Calculated properties

Task: estimate the r²SCAN on PBEsol geometries result for Mg randomly substituted for Rh in metallic rhodium in Fm-3m (5.8 per 100 lattice sites).
Answer: DOS at E_F 1.1 states/(eV atom)

Task: estimate the PBEsol + non-self-consistent spin-orbit coupling on rescaled r²SCAN geometries result for a freestanding 1.13-nm-thick (10-11)-oriented thin film of tantalum disilicide in P6222 (29 atomic layers, both faces Si-terminated and cut 0.67 Å above the next Si layer).
Answer: DOS at E_F 0.475 states/(eV atom)

Task: estimate the DFT (r2SCAN) result for a freestanding 1.12-nm-thick (101)-oriented thin film of copper dialuminide in I4/mcm (18 atomic layers, both faces Al-terminated and cut 0.34 Å above the next Cu layer, with 4.3 H atoms/nm² adsorbed in an ordered layer on the top face).
Answer: electronic density of states D(E_F) per atom of the conducting material 0.300 states/(eV atom)

Q: What does LDA on PBEsol geometries give for Ta randomly substituted for W in wolfram in Im-3m (25.0 per 100 lattice sites)?
A: The DOS at E_F is 0.39 states/(eV atom).

Task: estimate the PBEsol on rescaled r²SCAN geometries result for a freestanding 2.98-nm-thick (001)-oriented thin film of titanium disilicide in Fddd (with a the shortest axis and c the longest, 14 atomic layers, with 5.1 N atoms/nm² adsorbed in an ordered layer on the top face) (remark: functionals differ widely on its moments).
Answer: electronic density of states D(E_F) per atom of the conducting material 0.442 states/(eV atom)